compound, space group, theory, splitting of the top two valence bands [eV]
RbK2Bi, "P-6m2, #187", r2SCAN+rVV10, 0.00
Na4HgP2, "R-3m, #166", r2SCAN+rVV10, 0.00
LaNb3O9, "C2, #5", r2SCAN, 0.00
K2Pd(CO3)2, "C2/m, #12", r2SCAN, 0.50
ordered SrSe0.25S0.75, "Pm-3m, #221", r2SCAN+rVV10, 0.00
C12H12N2, "P-1, #2", r2SCAN+rVV10, 0.00
Pb3Ga10GeO20, C2/m, r2SCAN, 0.02
C16H11ClN2OS2, "P-1, #2", r2SCAN+rVV10, 0.06
Cu2CdGeTe2S2, C2, r2SCAN, 0.04
Ca3InAs3, "Pnma, #62", r2SCAN+rVV10, 0.00
ordered PbZr0.5Ti0.5O3, "R3m, #160", r2SCAN, 0.37
Ra2Sr2Sb2O, "I4/mmm, #139", r2SCAN+rVV10, 0.00
InClF2, "P42/mnm, #136", r2SCAN, 0.00
RbTlPb2F6, Amm2, r2SCAN, 0.92
CsAg2AuS2, C2/m, r2SCAN+rVV10, 0.18
BaLa2Se4, "Cmcm, #63", r2SCAN+rVV10, 0.05
La2YInO6, P21/c, r2SCAN, 0.00
C14H13N3O2, "P-1, #2", r2SCAN+rVV10, 0.00
ZnGeP2, "P-4m2, #115", r2SCAN, 0.00
Tl2SrBr4, "C2/m, #12", r2SCAN+rVV10, 0.08
Rb4In2S5, "P-1, #2", r2SCAN+rVV10, 0.13
CaH4P2O8, "P-1, #2", r2SCAN, 0.21
Ca2SiO4, "C2/c, #15", r2SCAN, 0.00
C17H16N4, Pc, r2SCAN+rVV10, 0.03
AgBi2InS5, "Cmc21, #36", r2SCAN, 0.00
CsLaCuCl5, C2/c, r2SCAN+rVV10, 0.00
Rb2AsO3F, Pnma, r2SCAN, 0.00
CsMg4BiSb2, "P4/mmm, #123", r2SCAN+rVV10, 0.01
ordered LaIn0.125Al0.875O3, "Pm-3m, #221", r2SCAN, 0.00
RbKCl6, P2/m, r2SCAN+rVV10, 0.00
HfGeO4, "I41/amd, #141", r2SCAN, 0.06
Rb6MgF8, "Fm-3m, #225", r2SCAN, 0.00